DFT results

crystal	space group	system	method	remark	result
3C-SiC	F-43m	Rh-on-C substitution, growth conditions chosen to minimise the dopant's formation energy, chemical potentials of -1.1 eV (Rh) and 0 eV (C) referenced to the elements	r2SCAN with HSE06 band edges	not converged with the cell's size; not checked against measurements	formation energy at the VBM for charge state +1 3.00 eV; formation energy at the VBM for charge state -1 7.79 eV; defect formation energy at mid-gap 4.12 eV
ordered Hf$_{0.5}$Zr$_{0.5}$O$_2$	Cmmm	Na interstitial defect, best-case growth conditions for incorporation, μ_Na = -0.13 eV with the elemental standard state as zero	r2SCAN with HSE06 band edges	a lower state may be missing; the host itself is unstable; the chemical potentials are unsure; not checked against measurements	formation energy at the VBM for charge state +1 -2.31 eV; defect formation energy at mid-gap 0.33 eV
monoclinic HfO$_2$	-	W interstitial defect, using elemental reference phases for the atomic chemical potentials	hybrid DFT (HSE06)	a lower state may be missing; an unsure finite-size correction; a hybrid suits this metal reservoir poorly; not checked against measurements	formation energy at the VBM for charge state +6 -8.68 eV
ZrO2	Pca21	Cl on O's site, on the 4a site with 3 Zr + 1 O neighbours at a mean 2.23 Å, in the growth that favours it most, with chemical potentials relative to the elements of -2.72 eV for Cl and -5.37 eV for O	r2SCAN with HSE06 band edges + a polaron self-interaction correction	not converged with the cell's size; not checked against measurements	formation energy at the VBM for charge state 0 2.86 eV